Calculated properties

hexagonal La₃MgBi₅ [P6₃/mcm, hexagonal], relaxed using the r2SCAN functional; HSE06 + Boltzmann transport with a constant mean free path (remark: not checked against measurements; without dispersion, so weakly bound layers or chains may lie too far apart); orbital MR (B ⊥ I, Bλ = 100 T nm, three-axis average): 6.3 %; orbital MR (B ⊥ I, Bλ = 1000 T nm, three-axis average): 92 %; longitudinal Lorentz-force magnetoresistance Δρ/ρ0 (three-axis mean, B × mean free path = 100 T nm): 2.6 %; longitudinal Lorentz-force magnetoresistance Δρ/ρ0 (three-axis mean, B × mean free path = 1000 T nm): 27 %
rock-salt NbC [Fm-3m], r2SCAN structure; r²SCAN + Boltzmann transport with a constant mean free path (remark: not checked against measurements); orbital MR (B ⊥ I, Bλ = 100 T nm, three-axis average): 0.27 %; orbital MR (B ⊥ I, Bλ = 1000 T nm, three-axis average): 11 %; longitudinal Lorentz-force magnetoresistance Δρ/ρ0 (three-axis mean, B × mean free path = 100 T nm): 0.091 %; longitudinal Lorentz-force magnetoresistance Δρ/ρ0 (three-axis mean, B × mean free path = 1000 T nm): 3.0 %
Ti₂GaC MAX phase [P6₃/mmc, hexagonal], relaxed using the r2SCAN functional; PBEsol + Boltzmann transport with a constant mean free path (remark: not checked against measurements); orbital MR (B ⊥ I, Bλ = 100 T nm, three-axis average): 1.8 %; orbital MR (B ⊥ I, Bλ = 1000 T nm, three-axis average): 56 %; longitudinal Lorentz-force magnetoresistance Δρ/ρ0 (three-axis mean, B × mean free path = 100 T nm): 0.47 %; longitudinal Lorentz-force magnetoresistance Δρ/ρ0 (three-axis mean, B × mean free path = 1000 T nm): 8.2 %
monoclinic W₂As₃ [C2/m, monoclinic], r²SCAN geometry, b < c < a setting; PBEsol + Boltzmann transport with a constant mean free path (remark: not checked against measurements); orbital MR (B ⊥ I, Bλ = 100 T nm, three-axis average): 2.3 %; orbital MR (B ⊥ I, Bλ = 1000 T nm, three-axis average): 79 %; longitudinal Lorentz-force magnetoresistance Δρ/ρ0 (three-axis mean, B × mean free path = 100 T nm): 1.2 %; longitudinal Lorentz-force magnetoresistance Δρ/ρ0 (three-axis mean, B × mean free path = 1000 T nm): 31 %
orthorhombic Sc₂Pt [Pnma, orthorhombic], r²SCAN geometry, b < a < c setting; HSE06 + Boltzmann transport with a constant mean free path (remark: not checked against measurements); orbital MR (B ⊥ I, Bλ = 100 T nm, three-axis average): 3.2 %; orbital MR (B ⊥ I, Bλ = 1000 T nm, three-axis average): 77 %; longitudinal Lorentz-force magnetoresistance Δρ/ρ0 (three-axis mean, B × mean free path = 100 T nm): 1.5 %; longitudinal Lorentz-force magnetoresistance Δρ/ρ0 (three-axis mean, B × mean free path = 1000 T nm): 25 %
tetragonal BaPd₂P₄ [I4/mmm, tetragonal], relaxed using the r2SCAN functional; r²SCAN with spin–orbit coupling + Boltzmann transport with a constant mean free path (remark: not checked against measurements); orbital MR (B ⊥ I, Bλ = 100 T nm, three-axis average): 2.9 %; orbital MR (B ⊥ I, Bλ = 1000 T nm, three-axis average): 86 %; longitudinal Lorentz-force magnetoresistance Δρ/ρ0 (three-axis mean, B × mean free path = 100 T nm): 0.86 %; longitudinal Lorentz-force magnetoresistance Δρ/ρ0 (three-axis mean, B × mean free path = 1000 T nm): 20 %
orthorhombic LaCoAl₄ [Pmma, orthorhombic], r²SCAN geometry, b < c < a setting; r²SCAN with spin–orbit coupling + Boltzmann transport with a constant mean free path (remark: not checked against measurements); orbital MR (B ⊥ I, Bλ = 100 T nm, three-axis average): 3.5 %; orbital MR (B ⊥ I, Bλ = 1000 T nm, three-axis average): 86 %; longitudinal Lorentz-force magnetoresistance Δρ/ρ0 (three-axis mean, B × mean free path = 100 T nm): 0.83 %; longitudinal Lorentz-force magnetoresistance Δρ/ρ0 (three-axis mean, B × mean free path = 1000 T nm): 8.6 %
pyrite-type PtSb2 [Pa-3], r2SCAN structure; PBEsol + Boltzmann transport with a constant mean free path (remark: not checked against measurements; it has a gap, or nearly one, in some functional, so may be no metal); orbital MR (B ⊥ I, Bλ = 100 T nm, three-axis average): 7.2 %; orbital MR (B ⊥ I, Bλ = 1000 T nm, three-axis average): 380 %; longitudinal Lorentz-force magnetoresistance Δρ/ρ0 (three-axis mean, B × mean free path = 100 T nm): 1.5 %; longitudinal Lorentz-force magnetoresistance Δρ/ρ0 (three-axis mean, B × mean free path = 1000 T nm): 12 %
cubic La₄Rh₃ [I4̄3d, cubic], relaxed using the r2SCAN functional; r²SCAN + Boltzmann transport with a constant mean free path (remark: not checked against measurements); orbital MR (B ⊥ I, Bλ = 100 T nm, three-axis average): 2.9 %; orbital MR (B ⊥ I, Bλ = 1000 T nm, three-axis average): 63 %; longitudinal Lorentz-force magnetoresistance Δρ/ρ0 (three-axis mean, B × mean free path = 100 T nm): 1.8 %; longitudinal Lorentz-force magnetoresistance Δρ/ρ0 (three-axis mean, B × mean free path = 1000 T nm): 18 %
orthorhombic BaIrIn₄ [Pmma, orthorhombic], r²SCAN geometry, b < c < a setting; r²SCAN + Boltzmann transport with a constant mean free path (remark: not checked against measurements); orbital MR (B ⊥ I, Bλ = 100 T nm, three-axis average): 2.0 %; orbital MR (B ⊥ I, Bλ = 1000 T nm, three-axis average): 63 %; longitudinal Lorentz-force magnetoresistance Δρ/ρ0 (three-axis mean, B × mean free path = 100 T nm): 0.51 %; longitudinal Lorentz-force magnetoresistance Δρ/ρ0 (three-axis mean, B × mean free path = 1000 T nm): 10 %
tetragonal ZrCuSiP [P4/nmm, tetragonal], relaxed using the r2SCAN functional; PBEsol + Boltzmann transport with a constant mean free path (remark: not checked against measurements); orbital MR (B ⊥ I, Bλ = 100 T nm, three-axis average): 2.5 %; orbital MR (B ⊥ I, Bλ = 1000 T nm, three-axis average): 95 %; longitudinal Lorentz-force magnetoresistance Δρ/ρ0 (three-axis mean, B × mean free path = 100 T nm): 1.6 %; longitudinal Lorentz-force magnetoresistance Δρ/ρ0 (three-axis mean, B × mean free path = 1000 T nm): 58 %
LuRhSn [P-62m], r2SCAN structure; r²SCAN + Boltzmann transport with a constant mean free path (remark: not checked against measurements); orbital MR (B ⊥ I, Bλ = 100 T nm, three-axis average): 1.1 %; orbital MR (B ⊥ I, Bλ = 1000 T nm, three-axis average): 28 %; longitudinal Lorentz-force magnetoresistance Δρ/ρ0 (three-axis mean, B × mean free path = 100 T nm): 0.41 %; longitudinal Lorentz-force magnetoresistance Δρ/ρ0 (three-axis mean, B × mean free path = 1000 T nm): 9.0 %
anti-CdI2-type Ti₂O [P3̄m1, trigonal], relaxed using the r2SCAN functional; LAK + Boltzmann transport with a constant mean free path (remark: not checked against measurements); orbital MR (B ⊥ I, Bλ = 100 T nm, three-axis average): 0.61 %; orbital MR (B ⊥ I, Bλ = 1000 T nm, three-axis average): 20 %; longitudinal Lorentz-force magnetoresistance Δρ/ρ0 (three-axis mean, B × mean free path = 100 T nm): 0.33 %; longitudinal Lorentz-force magnetoresistance Δρ/ρ0 (three-axis mean, B × mean free path = 1000 T nm): 9.9 %
cubic Pt₃O₄ [Pm3̄n, cubic], relaxed using the r2SCAN functional; PBEsol + Boltzmann transport with a constant mean free path (remark: not checked against measurements); orbital MR (B ⊥ I, Bλ = 100 T nm, three-axis average): 1.3 %; orbital MR (B ⊥ I, Bλ = 1000 T nm, three-axis average): 32 %; longitudinal Lorentz-force magnetoresistance Δρ/ρ0 (three-axis mean, B × mean free path = 100 T nm): 0.45 %; longitudinal Lorentz-force magnetoresistance Δρ/ρ0 (three-axis mean, B × mean free path = 1000 T nm): 4.8 %
orthorhombic Mo₂NiB₂, r2SCAN-optimized geometry with lattice parameters a < b < c; LAK + Boltzmann transport with a constant mean free path (remark: not checked against measurements); orbital MR (B ⊥ I, Bλ = 100 T nm, three-axis average): 2.8 %; orbital MR (B ⊥ I, Bλ = 1000 T nm, three-axis average): 67 %; longitudinal Lorentz-force magnetoresistance Δρ/ρ0 (three-axis mean, B × mean free path = 100 T nm): 1.3 %; longitudinal Lorentz-force magnetoresistance Δρ/ρ0 (three-axis mean, B × mean free path = 1000 T nm): 25 %
Li2CuP [P63/mmc], r2SCAN structure; LAK + Boltzmann transport with a constant mean free path (remark: not checked against measurements); orbital MR (B ⊥ I, Bλ = 100 T nm, three-axis average): 2.4 %; orbital MR (B ⊥ I, Bλ = 1000 T nm, three-axis average): 63 %; longitudinal Lorentz-force magnetoresistance Δρ/ρ0 (three-axis mean, B × mean free path = 100 T nm): 0.12 %; longitudinal Lorentz-force magnetoresistance Δρ/ρ0 (three-axis mean, B × mean free path = 1000 T nm): 2.2 %